Calculated properties

| Crystal | System | Method | Remark | net growth per cycle of rhodium at a deposition temperature of 100 °C [atoms/nm²] | net growth per cycle of rhodium at a deposition temperature of 200 °C [atoms/nm²] | net growth per cycle of rhodium at a deposition temperature of 300 °C [atoms/nm²] | net growth per cycle of rhodium at a deposition temperature of 400 °C [atoms/nm²] |
|---|---|---|---|---|---|---|---|
| Rh thermal ALD on Rh(100) with CpRh(cod) as precursor and H2 as co-reactant | doses: 10 Pa for 2 s then 100 Pa for 10 s, with 5 s purges, cod: 1,5-cyclooctadiene | a mean-field microkinetic model on RPBE//rev-vdW-DF2 (worse than guessing on published processes) | this model missed its lab check; the model has no sink for the precursor's carbon, so any that stays limits growth; no growth of Rh; that may be false, as this functional puts deposition too far uphill | 0.00 | 0.00 | 0.00 | 0.00 |